Task: estimate the r2SCAN+D4 result for alpha-MoHg₂O₄ (C2/c).
Answer: minimum splitting between the top two valence bands near the VBM 0.63 eV, hole effective mass in the lightest direction 0.43 m_e, highest hole effective mass in any crystal direction 1.12 m_e, energy separation between the highest and second-highest valence bands at the VBM k-point 0.84 eV, in-plane hole effective mass anisotropy (max/min) 2.0 and lightest in-plane hole effective mass 0.43 m_e

Task: estimate the r2SCAN, from the Fermi surface result for Y3Os2Ge3 (Cmcm).
Answer: mean plasma frequency 2.09 eV

Q: What does DFT-r2SCAN give for AcNaO (P4/nmm)?
A: The density is 4.69 g cm⁻³, the atomisation energy per atom is 4.49 eV per atom and the N(EF) is 0.387 per eV per atom.

Task: estimate the DFT-HSE06 result for ordered BiI₀.₇₅Br₀.₂₅ (Cmc2₁).
Answer: theoretical direct band gap 1.28 eV